First-principles data

Crystal  System  Method  Remark  Solute binding energy relative to a substitutional site in bulk IrAl, negative if bound [eV]
magnesium atom replacing aluminum at the Σ3 [1-10](111) symmetric tilt grain boundary in IrAl of CsCl type  most open Al substitutional site, solute coverage 1/0.62 nm⁻²  r2SCAN  not checked against measurements  -0.08